We ran optB88-vdW on Nb6Si2CN3 in Amm2 (remark: doubtful: it includes the strain energy of another functional's geometry) and found that its formation energy referenced to the Amm2 phases of Nb2CN and Nb2SiN is 153.3 meV per atom.